Simulation summary

With PBEsol, we obtain for atomic N_ads on the (111) face of iridium in Fm$\bar{3}$m, No. 225 (unreconstructed (332) vicinal face with 12.5 Å terraces, close-packed B ledges (triangular microfacets) decorated with one nitrogen atom per 8.1 Å, each attached to 2 Ir of the ledge's top edge) a vertical position with respect to the bulk-terminated step edge (positive upward) of 0.99 Å, a lateral offset from the unrelaxed step edge toward the lower terrace of 0.49 Å and a shortest N-Ir interatomic distance of 1.85 Å.

Calculations on adsorbed atomic Br on the (0001) surface of Ru in P63/mmc (unreconstructed, with the A step (close-packed, with a square microfacet), on the vicinal (01-19) surface with terraces 10.5 Å wide on average, between A and B steps in turn, one Br per 8.1 Å of step, with Br at the step, in an fcc hollow, bonded to 1 Ru of the step's foot and 2 Ru of the terrace) with PBEsol yield a vertical position with respect to the bulk-terminated step edge (positive upward) of -0.10 Å, a lateral offset from the unrelaxed step edge toward the lower terrace of 3.11 Å and a shortest Br-Ru interatomic distance of 2.55 Å.

Calculations on the solute Ru on the (111) surface of Rh in Fm-3m (unreconstructed, with the B step (close-packed, with a triangular microfacet), on the vicinal (332) surface with terraces 12.3 Å wide, one Ru per 8.0 Å of step, with Ru attached to the step as an adatom) with PBEsol yield a vertical position with respect to the bulk-terminated step edge (positive upward) of -0.19 Å, a lateral offset from the unrelaxed step edge toward the lower terrace of 2.14 Å and a shortest Ru-Rh interatomic distance of 2.47 Å.

Calculations on atomic H_ads on the (110) face of ruthenium monoaluminide in Pm$\bar{3}$m, No. 221 (H adsorbed at the step and coordinated to 1 Ru in the edge row, on unreconstructed stepped (5 4 $\bar{1}$) with 10.9 Å terraces and steps parallel to [1$\bar{1}$1], one H every 10.3 Å along the step) with PBEsol yield a height over the unrelaxed step-edge position, the lower of the 2 distinct values of 1.01 Å, a height above the unrelaxed step edge, the higher of its 2 distinct values of 1.04 Å, an offset from the unrelaxed step edge towards the lower terrace, lower of its 2 distinct values of 0.48 Å, a lateral offset from the unrelaxed step edge toward the lower terrace, larger of 2 distinct values of 0.50 Å, a minimum H–Ru separation (smallest of its 2 different values) of 1.70 Å and a minimum H–Ru separation (largest of its 2 different values) of 1.71 Å.

Calculations on adsorbed atomic P on the (111) surface of Cu in Fm-3m (unreconstructed, with the A step (close-packed, with a square microfacet), on the vicinal (557) surface with terraces 12.4 Å wide, one P per 7.6 Å of step, with P at the step, bonded to 2 Cu of the step's foot, 2 Cu of the step's edge and 1 Cu of the terrace) with PBEsol yield a vertical position with respect to the bulk-terminated step edge (positive upward) of -0.28 Å, a lateral offset from the unrelaxed step edge toward the lower terrace of 1.89 Å and a shortest P-Cu interatomic distance of 2.28 Å.

Calculations on the In solute atom at the (110) surface of wolfram in Im$\bar{3}$m, No. 229 ((5 4 $\bar{1}$) vicinal slab, no reconstruction, steps ∥ [1$\bar{1}$1], terraces 11.6 Å across, 1 In/8.2 Å of step, In-for-W substitution at the step edge) with PBEsol yield a vertical position with respect to the bulk-terminated step edge (positive upward) of 0.28 Å, a lateral offset from the unrelaxed step edge toward the lower terrace of 0.13 Å and a shortest In-W interatomic distance of 2.82 Å.

Calculations on atomic Si_ads on the (110) face of molybdenum in Im$\bar{3}$m, No. 229 (Si adsorbed at the step of unreconstructed (5 4 $\bar{1}$) (step line along [1$\bar{1}$1], 11.5 Å terraces), one per 8.1 Å of step, bonded to 2 Mo of the step foot, 1 Mo of the terrace and 1 Mo of the step edge) with PBEsol yield a vertical position with respect to the bulk-terminated step edge (positive upward) of -0.32 Å, a lateral offset from the unrelaxed step edge toward the lower terrace of 2.37 Å and a shortest Si-Mo interatomic distance of 2.49 Å.

With PBEsol, we obtain for atomic N_ads on the (100) face of titanium(III) nitride in Fm$\bar{3}$m, No. 225 (unreconstructed, with the step along [010], on the vicinal (501) surface with terraces 10.5 Å wide, one N per 8.4 Å of step, with N at the step, bonded to 1 N of the step's foot, 1 Ti of the step's foot and 1 Ti of the terrace) a vertical position with respect to the bulk-terminated step edge (positive upward) of -0.92 Å, a lateral offset from the unrelaxed step edge toward the lower terrace of 2.72 Å and a closest N–N separation of 1.38 Å.